Computed values

Task: estimate the r2SCAN+rVV10 result for Nb-doped 2H-WSe2 monolayer (free-standing) with Nb replacing W and a neighbouring adsorbed H atom (remark: the same atoms are lower as another defect; not checked against measurements).
Answer: binding energy (positive if they attract) (between neutral defects) 1.41 eV

Task: estimate the HSE06 result for Hf-doped 2H-MoS2 monolayer (free-standing) with Hf replacing Mo and a neighbouring adsorbed H atom (remark: the same atoms are lower as another defect; not checked against measurements).
Answer: binding energy (positive if they attract) (between neutral defects) 1.54 eV

Q: What does HSE06 give for Mo on W's site beside a vacancy of S in free-standing monolayer 2H-WS2 (remark: not checked against measurements)?
A: The binding energy (positive if they attract) (between neutral defects) is 0.00 eV.

Task: estimate the HSE06 result for Ta on Mo's site beside an adatom of H in free-standing monolayer 2H-MoTe2 (remark: the same atoms are lower as another defect; not checked against measurements).
Answer: binding energy (positive if they attract) (between neutral defects) 1.15 eV